First-principles data

Calculations on the Rh(acac)(CO)2/(CH3)2NNH2 thermal ALD process for Rh on Rh(111) (doses: 10 Pa for 2 s then 100 Pa for 10 s, with 5 s purges, acac: acetylacetonate) with a mean-field microkinetic model on rev-vdW-DF2 (worse than guessing on published processes) (remark: this model missed its lab check; the model has no sink for the precursor's carbon, so any that stays limits growth; no growth of Rh, with solid C favoured; that may be false, as this functional puts deposition too far uphill; not yet steady) yield a net growth per cycle (GPC) of Rh at 100 °C of 0.010 atoms/nm².
Calculations on plasma-free, thermal ALD of MnP-type RhSi on its own Si-terminated (011) face (indexed with b < a < c), dosing Rh(CH2CHCH2)3, next SiCl4 and finally H2 (doses: 10 Pa for 2 s then 100 Pa for 10 s then 100 Pa for 10 s, with 5 s purges) with a mean-field microkinetic model on rev-vdW-DF2 (worse than guessing on published processes) (remark: this model missed its lab check; growth from the precursor alone may be false; the precursor already loosens a ligand as it lands; the model has no sink for the precursor's carbon, so any that stays limits growth; unlimited, CVD-like growth from an endless supply of gas, off the film's composition, with solid C favoured) yield a net growth per cycle (GPC) of Rh at 400 °C of 28 atoms/nm² and a net growth per cycle (GPC) of Si at 400 °C of 0.54 atoms/nm².